[rev-vdW-DF2] CoB (space group Pnma) (remark: not checked against measurements): harmonic enthalpy of formation at 298 K = -0.411 eV/atom
[ωB97M-V//ωB97X-D3(BJ)] gaseous tBuCl, name: tert-butyl chloride (remark: not checked against measurements): adiabatic electron affinity (the anion is in loosely held pieces) = 0.29 eV, anion vertical detachment energy (the anion is in loosely held pieces) = 3.12 eV
[HSE06 on r2SCAN geometries] amorphous-phase In₂O₃, In atom (bonded to 5 O; to 6 O without the defect; 2.52 Å from the defect) at an O vacancy holding one H (charge +1; as H on metal; the missing O was bonded to 4 In; nearest metals In at 1.9 Å, In at 2.2 Å, In at 2.3 Å, In at 2.5 Å and In at 3.7 Å) (remark: such values missed their lab check, which had only other elements; a learned potential made the glass): quadrupole coupling C_Q of ¹¹⁵In = -296 MHz
[r2SCAN+rVV10//rev-vdW-DF2] the reaction cyclo[C(CHCH)CCCHCH]* → cyclo[C(CHC)CCCHCH]* + H* on Ru(10-15) (remark: the same calculation in rev-vdW-DF2 missed its lab check): activation barrier from the adsorbed reactant = 0.54 eV
[transition-state theory on r2SCAN+rVV10] pristine TiN(100), thiophene adsorbed, 1.16 nm² cell, gas at 10 Pa (remark: not checked against measurements): log10 of the equilibrium fractional coverage by the intact molecule, ignoring reactions (250 °C) = -1.8
[rev-vdW-DF2] Al(acac)Cl adsorbed on Al-terminated θ-CuAl2(001), acac: acetylacetonate (remark: the surface itself rearranges): net Bader charge on the adsorbate = -2.07 e, work function change on adsorption (one adsorbate per 1.46 nm²) = 0.20 eV, highest harmonic wavenumber of the adsorbate = 3069 cm-1
[DD-r2SCAN] hexagonal La₂O₃, vacancy on the oxygen sublattice complexed with hydrogen at an interstitial site, in its lowest form at each charge (remark: the supercell may bias an open shell's anisotropy; not checked against measurements): slope of the formation energy with tensile biaxial strain in the (001) plane (charge -3, Fermi level at the valence band top) = -187 meV/%, slope of the formation energy with tensile strain under uniaxial stress along [100] (charge -3, Fermi level at the valence band top) = -36 meV/%
[DFT (LDA)] w-GaN:B with B at 4.17% of cation sites, (0001) film at +2% biaxial strain, one quasi-random Ga46B2N48 cell (remark: not checked against measurements): lattice constant a = 3.189 Å, lattice constant c = 5.051 Å
[HSE06 on r2SCAN geometries] amorphous Ga-Zn oxide (Ga:Zn = 1:2), Ga atom (bonded to 4 O at 1.82 to 1.89 Å), defect-free, quenched sample 1 (remark: such values missed their lab check; a learned potential made the glass): quadrupole coupling C_Q of ⁷¹Ga = 21.6 MHz
[r2SCAN+rVV10] 4-atom Ir cluster on the Ta(110) surface, lowest flat-lying form: shortest Ir-Ir distance within the cluster = 2.76 Å, shortest distance to a surface Ta atom = 2.46 Å, net Bader charge on the cluster = -4.04 e, net Hirshfeld spin moment on the cluster = 0.0 μB, adhesion energy against the free cluster frozen in this shape (positive if bound) = 26.57 eV
[PBEsol on r2SCAN+rVV10 geometries] substrate-free HfO₂ film with a thickness of 8 cation layers, cut parallel to the (011) plane of the polar Pca21 crystal, polar axis c, with 3 NH3 taken up on each face per 37 Å² cell (remark: not checked against measurements; includes the effect of the field from its faces' net charge; rough, as the bare film leaves this phase): energy change from the bare film (per NH3 taken up, negative if favorable) = -0.724 eV
[DFT-r2SCAN] a-InGaZnO (In:Ga:Zn = 3:1:2), Zn atom (bonded to 4 O; 3.66 Å from the defect) at interstitial H (charge -1; as a hydroxyl; nearest metals Ga at 2.4 Å, In at 2.6 Å, In at 2.7 Å, Zn at 3.3 Å and In at 3.6 Å) (remark: such values missed their lab check; a learned potential made the glass; it may ionize in a larger cell; metals trap two of the electrons, and in HSE06 such forms are almost never as stable as charge +1): quadrupole coupling C_Q of ⁶⁷Zn = 24.2 MHz, field-gradient asymmetry η = 0.41